Simulation summary

When hexagonal close-packed Zn is calculated with r2SCAN, the (ρλ)_c is 7.765 10⁻¹⁶ Ω m². When L10 AuPd is calculated with rVV10, the (ρλ)_c is 13.01 10⁻¹⁶ Ω m². We ran LDA on NbZrC2 (P4/mmm) (1:1 superlattice) and found that its (ρλ)_c is 9.334 10⁻¹⁶ Ω m². When NbSiAs (P4/nmm) (+2% biaxial strain in the (001) plane, other dimensions held) is calculated with PBEsol, the (ρλ)_c is 59.71 10⁻¹⁶ Ω m², the ΔE vs. the undeformed cell is 15.28 meV atom⁻¹ and the average in-plane stress (tensile positive) is 7.259 GPa. We ran r2SCAN on IrO2 (P42/mnm) and found that its (ρλ)_c is 15.70 10⁻¹⁶ Ω m². We ran PBE on delta-TiH2 (Fm-3m) ((001)-plane biaxial strain: +2%) and found that its (ρλ)_c is 13.97 10⁻¹⁶ Ω m², its ΔE vs. the undeformed cell is -1.968 meV atom⁻¹ and its average in-plane stress (tensile positive) is -0.513 GPa. We ran PBEsol on WMoN (I-4m2) (on the lattice of WMoC) and found that its (ρλ)_c is 10.54 10⁻¹⁶ Ω m². We ran PBEsol on AlB2-type ZrB2 and found that its (ρλ)_c is 25.05 10⁻¹⁶ Ω m². We ran PBEsol on MoTaCS (P3m1) and found that its (ρλ)_c is 12.35 10⁻¹⁶ Ω m², its νH is 0.230, its longitudinal sound speed in the polycrystalline material is 6.761 km/s, its isotropic aggregate VS is 4.005 km/s and its Debye temperature from elastic constants is 567.9 K. When hcp Os is calculated with PBEsol, the (ρλ)_c is 4.325 10⁻¹⁶ Ω m². We ran r2SCAN on Ag (Fm-3m) (+1.5% biaxial (001) strain at constant perpendicular cell length) and found that its (ρλ)_c is 8.647 10⁻¹⁶ Ω m², its ΔE vs. the undeformed cell is 4.471 meV atom⁻¹ and its average in-plane stress (tensile positive) is 2.708 GPa. We ran r2SCAN on Al3Ru2 (I4/mmm) and found that its (ρλ)_c is 31.25 10⁻¹⁶ Ω m². When Al3Pt2 (P-3m1) is calculated with PBEsol, the (ρλ)_c is 27.85 10⁻¹⁶ Ω m². We ran PBEsol on delta-WC and found that its (ρλ)_c is 27.92 10⁻¹⁶ Ω m². We ran PBEsol on hcp Ba and found that its (ρλ)_c is 27.39 10⁻¹⁶ Ω m² and its energy relative to bcc is 12.62 meV atom⁻¹. When Al4Co (I4/m) is calculated with r2SCAN, the (ρλ)_c is 9.835 10⁻¹⁶ Ω m².